Computed values

[r²SCAN] amorphous InGaZnO4 of low density (5.53 g/cm³), O atom (neighbours Ga at 1.85 Å (which has 4 O), In at 2.07 Å (4 O), In at 2.16 Å (5 O); 2.84 Å from the defect) at an O vacancy (charge +2; the missing O was bonded to 1 In, 1 Ga and 1 Zn; nearest metals Ga at 1.8 Å, Zn at 1.8 Å, In at 2.2 Å, Zn at 2.8 Å and Zn at 3.3 Å) (remark: such values missed their lab check; a learned potential made the glass; the sign means little, as η is near 1): electric quadrupole coupling constant C_Q of the O-17 nucleus = -6.04 MHz, asymmetry parameter η of the electric field gradient tensor = 0.98
[rev-vdW-DF2//r2SCAN+rVV10] AlN (0001) face bearing NH3 on one in four first-layer Al atoms and NH2 on all the others, once Cl has displaced 6.0 NH2/nm², 1.00 nm² cell (remark: a rebuilt layer, which a real surface needn't reach; the polar slab has an unscreened field): vacuum potential energy step change from the unmodified surface, relative to the deep-slab potential = 2.07 eV
[r²SCAN] InGaZnO4 (R3m) with Y on 25% of the In sites (3.1×10²¹ cm⁻³), crystal with Ga and Zn in separate layers, periodic array of neutral dopants, at the undoped r2SCAN lattice (remark: not checked against measurements): mean Δa/a_0 (free cell) = 0.440 %, stress-free strain along c = -0.446 %, basal-plane strain upon cell relaxation = 0.884 %, lattice strain Δa/a_0 normalised by the number of dopant atoms per unit volume = 1.44 Å3, computed energy gap change attributable purely to doping-induced lattice strain = -0.028 eV
[ωB97M-V/SMD//B3LYP-D4] Si–C bond scission in SiF3-CH3, a molecular model of low-k organosilicate glass, via acidic hydrolysis with H3O⁺ in water, 3 further explicit waters, etchant at 1 mol/L, associative path (remark: this method missed its lab check; the change with temperature is unreliable; probably too high, as the hydronium must stay beside the bond): Gibbs free energy barrier at 80 °C (largest rise from the reactants or any preceding minimum) = 196.9 kJ mol⁻¹, base-10 logarithm of the per-bond Eyring rate in s⁻¹ at 80 °C and an etchant concentration of 1 mol L⁻¹ = -16.3, Gibbs free energy barrier at 160 °C (largest rise from the reactants or any preceding minimum) = 213.9 kJ mol⁻¹, base-10 logarithm of the per-bond Eyring rate in s⁻¹ at 160 °C and an etchant concentration of 1 mol L⁻¹ = -12.8